Simulation summary

According to r2SCAN, VRu3 (space group Pmm2) has a D_calc of 10.94 g/cc, a mean nearest-neighbour (NN) spacing of 2.608 Å, a cell parameter a of 2.754 Å, a unit-cell parameter b of 4.241 Å, a lattice parameter c of 4.602 Å and an average nearest-neighbor distance at the 12-coordinate V site of 2.666 Å.
At the r2SCAN level, Cu2ZnSiS2Se2 (space group Fmm2) shows a calculated band gap Eg of 1.21 eV.
According to r2SCAN, NbVN2 (space group Pmm2) (2 + 2 superlattice) (remark: doubtful) has an electron-phonon coupling strength λ of 0.138 and an electron mean free path at room temperature of 13.77 nm.
According to HSE06+D3, YClBr2 (space group C2/m) ((001) in-plane biaxial strain of +0.75%) has a cell parameter a of 7.210 Å, a unit-cell parameter b of 12.14 Å, a lattice parameter c of 6.930 Å, a D_calc of 3.301 g/cc, a mean nearest-neighbour (NN) spacing of 2.721 Å and a d_min(Y–first shell) of 2.643 Å.
At the LDA level, La4Ag3Zn (space group P4/mmm) shows a density of electronic states g(E) within roughly 0.2 eV on either side of the Fermi level of 1.063 states/eV per atom.
According to r2SCAN, In2Ga2Sb3As (space group P3m1) has a softest optical mode frequency at q = 0 (negative if unstable) of 31.69 cm^-1.
At the MACE-MPA-0 (machine-learned potential) level, SnZn4Te5 (space group Imm2) shows a softest optical mode frequency at q = 0 (negative if unstable) of 14.73 cm^-1.
At the LDA level, InGaTe3 (space group Cmc2_1) shows an average volume per atom of 30.4 A^3/atom.
According to evGW0@r2SCAN, Sr2BiSbO6 (space group R-3) (at 8 GPa) has a calculated smallest direct gap of 4.743 eV.
According to PBEsol+U+SOC, vanadium dioxide (VO2) (space group Fm-3m) has a density of electronic states g(E) within roughly 0.2 eV on either side of the Fermi level of 0.633 states/eV per atom, a largest single-site spin moment (m_max) of 1.259 μB and a maximum absolute site-resolved orbital moment m_orb of 0.046 μB.
According to r2SCAN, ordered Cs0.5Rb0.5K2TeH (space group I4/mmm) (-3% axial strain in the [110] direction) has an average volume per atom of 32.9 A^3/atom.
According to MS-B86bl, ordered Ga0.75Al0.25N (space group P-43m) ((001) in-plane biaxial strain of +0.8%) has an average volume per atom of 11.4 A^3/atom.
According to HSE06, CaAu2In (space group P4/mmm) has a calculated band gap Eg of 0.00 eV.
According to HSE06, Ta2Al3 (space group Fdd2) (remark: doubtful: it includes the strain energy of another functional's geometry) has an E_f of -0.27 eV/atom. In the lab, Ta2Al3 (phase not stated) shows a formation enthalpy of -94.6 kJ/mol (298 K, Knudsen effusion mass spectrometry).
According to HSE06, CdZn2Se3 (space group P3m1) (at 3 GPa) has a dilatation ΔV/V of -4.646 %.
At the PET-OMat-S (machine-learned potential) level, CaPdRuGe2 (space group I-4m2) shows a bulk elastic modulus of 98 GPa.
According to PBEsol, YInO2S (space group P4mm) has an E_f of -2.24 eV/atom.
At the rVV10 level, ordered TiPtS1.5Se2.5 (space group Pm) (+2.25% [001] uniaxial strain, lateral dimensions fixed) (remark: without LO-TO splitting) shows an ω_max(Γ) of 310 cm^-1.
At the LDA level, In5As2Sb3 (space group Imm2) shows an average volume per atom of 31.2 A^3/atom.
At the HSE06 level, Nb2Ni3RhAl6 (space group I4mm) (under 20 GPa pressure) shows a density of electronic states g(E) within roughly 0.4 eV on either side of the Fermi level of 0.325 states/eV per atom.
According to r2SCAN+rVV10, silicon monotelluride (SiTe) (space group P6_3/mmc) has a D_calc of 5.246 g/cc, a mean nearest-neighbour (NN) spacing of 2.917 Å, a cell parameter a of 3.973 Å, a lattice parameter c of 7.209 Å and a shortest Si–X distance (X any atom) of 2.917 Å.
At the PBEsol level, InGaAl3Sb5 (space group Imm2) shows a longitudinal sound speed in the polycrystalline material of 4.257 km/s, a transverse acoustic velocity vT in polycrystalline form of 2.383 km/s and a Debye temperature (elastic) of 253.9 K.
According to LDA, Zn3S2Te (space group I-4m2) (-1.5% [001] uniaxial strain, lateral dimensions fixed) has a strain energy Es of 1.487 meV/atom and a tension-positive uniaxial stress of -1.471 GPa.
According to PET-OMAD-S (machine-learned potential), silver(II) sulfate (AgSO4) (space group P-1) ((010) in-plane biaxial strain of -1.5%) has a softest optical mode frequency at q = 0 (negative if unstable) of 63.41 cm^-1.